Compound, Space group, Functional, Energy of formation [eV/atom]
NaPtAs, Cmcm, DFT (r2SCAN), -0.57
V2SiO7, P42/m, r²SCAN+U, -2.47
Ni₁₁Fe₄S₁₆, I4̄2m, DFT (r2SCAN), -0.43
RbPbF₃, R3c, DFT-PBEsol, -2.48